First-principles data

| formula | symmetry | case | experimental value | functional | calculated bandgap [eV] |
|---|---|---|---|---|---|
| beta-brass (CuZn) | Pm-3m | at 7.5 GPa | CuZn (Pm-3m) at ambient pressure: band gap = 0 eV (metallic, no gap) | revPBE+D3(BJ) | 0.00 |
| ordered ZnTe0.5Se0.5 | P-4m2, #115 | (100)-plane biaxial strain: +0.5% | unstrained ZnTe0.5Se0.5 (alloy, F-43m): band gap = 2.3 eV | HSE06@PBE | 1.64 |